Simulation summary

Within AM05, ZnTaVO6 in P1 (remark: doubtful: it includes the strain energy of another functional's geometry) is found to have a ZnV2O6–ZnTa2O6 mixing energy (C2 endmembers as reference) of 36.65 meV atom⁻¹.